{"compound": "4H-carborundum", "system": "Ir at the Si position (Ir_Si), 4H polytype, charge 0, spin 1/2, on the hexagonal site of Si, about Cs symmetry, nucleus: C with 4 Si at 1.87 to 1.88 Å, 4.79 Å from the atom with the most spin", "method": "r2SCAN on HSE06 geometries", "net spin on the atom (in its Voronoi cell) [electrons]": 0.014}
{"compound": "monoclinic hafnium(IV) oxide", "system": "C at the O position paired with W at the Hf position (C_O–W_Hf), charge -2, spin 1, on the O site with 4 Hf at a mean 2.20 Å, about C1 symmetry, nucleus: Hf with 6 O at 2.08 to 2.30 Å and 1 C at 2.10 Å, 3.88 Å from the atom with the most spin", "method": "r2SCAN on HSE06 geometries", "net spin on the atom (in its Voronoi cell) [electrons]": 0.062}